First-principles data

An O atom (in a molecule with no bond to the surface; bonded to P; accepting 2 H bonds from O) of intact adsorbed BuPO3H2 on SiO2 (amorphous, 4.1 surface OH per nm²) (coverage = 0.69/nm2) was studied in r2SCAN+rVV10 (remark: one small patch, and a learned potential made the glass; the surface is metastable, as it has a lower form), where its length of the O–P bond equals 1.50 Å, its minimum H···A hydrogen-bond distance with this atom as acceptor A and O as donor equals 1.74 Å and its vertical distance above the highest heavy atom of the adsorbate-free surface equals 0.0 Å.